Simulation summary

DFT (r2SCAN) gives tetragonal Y$_{5}$Ga$_{2}$Sn in I4/mcm, No. 140 an average Y Bader charge of 1.39 e, an average Ga Bader charge of -2.13 e and an average Sn Bader charge of -2.47 e.
DFT (r2SCAN) gives cubic YRu$_{4}$Sb$_{12}$ in Im$\bar{3}$, No. 204 a main component V$_{zz}$ of the EFG tensor at Y of 0.00 ×10²¹ V/m², a main component V$_{zz}$ of the EFG tensor at Ru of 6.25 ×10²¹ V/m², a Ru-site field-gradient asymmetry parameter of 0.00, a magnitude of the Ru quadrupole coupling constant of 69.5 MHz, a max. NQR freq. (Ru) of 20.8 MHz and a main component V$_{zz}$ of the EFG tensor at Sb of -19.3 ×10²¹ V/m².
r2SCAN+rVV10 gives monoclinic GeSbCl in P2/m, No. 10 a Bader volume averaged over Ge sites of 21.1 Å³, a Bader volume averaged over Sb sites of 35.0 Å³ and a Bader volume averaged over Cl sites of 33.1 Å³.
r2SCAN+U predicts that 21R hexagonal perovskite Ba$_{7}$Ca$_{2}$Mn$_{5}$O$_{20}$ has a G-modulus of 47.8 GPa, a Young's modulus of 123 GPa, a Poisson's ratio of 0.28, a crystal density of 5.40 g cm⁻³, a bulk modulus of 95.0 GPa and an elastic anisotropy index Aᵁ of 0.25.